* orthorhombic (Pca2_1) Hf₀.₅Zr₀.₅O₂(001) ferroelectric capacitor with Pd(110) electrodes at zero bias, 8 cation planes thick, ordered alloy, fcc Pd strained to fit the film, abrupt single-domain model, polarization counted from cubic fluorite, polarized from bottom to top, with one O moved from the film's outermost layer into the electrode at the bottom interface, one per 79 Å², neutral cell, planes counted from the interface that the polarization points away from: r²SCAN+rVV10 (remark: not checked against measurements; an electrode reconstructed; the defect may be spread over several sites) layer-resolved out-of-plane cation–anion polar shift (cation layer 2) 0.37 Å, layer-resolved out-of-plane cation–anion polar shift (cation layer 3) 0.34 Å, layer-resolved out-of-plane cation–anion polar shift (cation layer 4) 0.34 Å, layer-resolved out-of-plane cation–anion polar shift (cation layer 5) 0.35 Å, layer-resolved out-of-plane cation–anion polar shift (cation layer 6) 0.35 Å, layer-resolved out-of-plane cation–anion polar shift (cation layer 7) 0.38 Å
* orthorhombic (Pca2_1) HfO₂(111) ferroelectric capacitor with Ru(0001) electrodes at zero bias, 6 cation planes thick, hcp Ru strained to fit the film, abrupt single-domain model, polarization counted from cubic fluorite, with 1 O removed for each outermost cation at its top interface, polarized away from the top interface, planes counted from the interface that the polarization points away from: r²SCAN+rVV10 (remark: not checked against measurements) layer-resolved out-of-plane cation–anion polar shift (cation layer 2) 0.19 Å, layer-resolved out-of-plane cation–anion polar shift (cation layer 3) 0.19 Å, layer-resolved out-of-plane cation–anion polar shift (cation layer 4) 0.19 Å, layer-resolved out-of-plane cation–anion polar shift (cation layer 5) 0.19 Å, layer-resolved out-of-plane cation–anion polar shift (cation layer 6) 0.24 Å